First-principles data

[hybrid DFT (HSE06)] CaSnCd2O4 (Pmm2): crystal density = 5.115 g/cc, mean nearest-neighbour distance = 2.182 angstrom, a-axis length = 3.817 angstrom, b-axis lattice constant = 7.400 angstrom, lattice constant c = 5.144 angstrom, mean nearest-neighbour (NN) distance of cadmium for a coordination number of 4 = 2.211 angstrom
[DFT-LDA] Y3InO (P63/mmc), La-for-Y substitution, doped with 16.7% lanthanum: near-Fermi-level density of states (DOS, window half-width ≈ 0.4 eV) = 0.826 states/eV per atom